Simulation summary

VTiO₄ [No. 119], +1.2% equibiaxial strain in (001) / PET-OMat-S (machine-learned potential) / volume 11.7 A^3/atom
ordered AlP₀.₅Sb₀.₅ [No. 115] / PBEsol+D3(BJ) / volume 23.8 A^3/atom